DFT results

[rev-vdW-DF2] Cu(P(CH3)3)(acac) adsorbed on Al-terminated θ-CuAl2(001) precovered with 1.6 acac per nm², 1.83 nm² cell, acac: acetylacetonate (remark: the surface itself rearranges; an adsorbed state may be short-lived; it may split as it lands): Cu-P bond length within the adsorbate = 2.28 Å, longest C-P bond length within the adsorbate = 1.84 Å